[r2SCAN+rVV10 with HSE06 band edges] ZnCd3Te4 (P-43m), point defect Va_Zn, Δμ at the growth limit of lowest defect ΔH_f (remark: further charges may be stable): formation energy at the VBM for charge state +2 = 1.83 eV, formation energy at the VBM for charge state -2 = 2.61 eV